{"formula": "magnetite (iron(II,III) oxide)", "sg": "Fd-3m", "case": "+3% [001] uniaxial strain", "observed": "unstrained Fe3O4 (Fd-3m): ordered moment 3.82 μB (single crystal, for Fe, 298 K, A (tetrahedral) site, 1.2% Ti, room temperature uncertain)", "xc": "PBEsol+SOC", "density of states within about 0.4 eV of the Fermi level [states/eV per atom]": 1.072, "largest spin moment on one atom [μB]": 3.770, "largest orbital moment on one atom, in size [μB]": 0.062}
{"formula": "tetragonal CdSnZn2Te4", "sg": "I-4", "case": "-0.75% [001] uniaxial strain", "xc": "r2SCANh", "computed band gap [eV]": 0.99}
{"formula": "monoclinic Mn2FeCoAs8", "sg": "C2/m", "xc": "PBEsol", "volume [Å³/atom]": 15.0}
{"formula": "rhombohedral lithium azide", "sg": "R-3m", "xc": "PBEsol", "computed band gap [eV]": 3.61}
{"formula": "triclinic SrCaSb4", "sg": "P-1", "xc": "r²SCAN", "lattice constant a [Å]": 6.460, "lattice constant b [Å]": 6.479, "lattice constant c [Å]": 9.306, "density [g/cm³]": 5.472, "mean distance to the nearest neighbour [Å]": 3.049, "shortest distance from Ca to its first shell of neighbours [Å]": 3.328}
{"formula": "cubic Pt7Au", "sg": "Fm-3m", "xc": "r²SCAN", "volume [Å³/atom]": 15.5}
{"formula": "tetragonal Nb2NiSi2", "sg": "P4/mbm", "xc": "PET-OMat-S (machine-learned potential)", "formation energy [eV/atom]": -0.54}
{"formula": "PdPtB2", "sg": "I-4m2", "case": "at 4.5 GPa", "xc": "r²SCAN", "density of states within about 0.2 eV of the Fermi level [states/eV per atom]": 0.156, "mean Fermi velocity [10⁵ m/s]": 6.209}
{"formula": "InGaAl4P2Sb4", "sg": "Cm", "xc": "LDA", "hole mass (harmonic mean over directions) [m_e]": 0.143}
{"formula": "tetragonal CdZn3Te4", "sg": "P-4m2", "case": "+1.6% (001) biaxial strain", "xc": "PBEsol+U", "volume [Å³/atom]": 29.5}
{"formula": "monoclinic PbNbP2O8", "sg": "C2/m", "case": "using the BaNbP2O8 cell parameters", "xc": "r²SCAN", "remark": "doubtful: a missing or small moment may come from starting with too little spin, or none", "density of states within about 0.4 eV of the Fermi level [states/eV per atom]": 0.302}
{"formula": "CuAu-ordered GaAlN2", "case": "sheared by +2.25% between the [100] and [001] axes", "xc": "PBEsol", "lowest optical phonon at the zone centre (negative if imaginary) [cm⁻¹]": 251.6, "mean lattice thermal conductivity at 300 K [W/(m K)]": 131.7, "lattice thermal conductivity across the c axis at 300 K [W/(m K)]": 143.8, "lattice thermal conductivity along the c axis at 300 K [W/(m K)]": 107.3, "mean lattice thermal conductivity at 300 K with a single isotope of each element [W/(m K)]": 140.3}